HSE run on Ga₃NiLa in No. 107, +1.5% uniaxial strain along [001] finished: electronic DOS in a window of about ±0.2 eV centered on the Fermi energy = 0.344 states/eV per atom
GGA-PBEsol run on SnCuAgY in No. 216, on the lattice of YAgCuPb finished: electronic DOS in a window of about ±0.2 eV centered on the Fermi energy = 0.343 states/eV per atom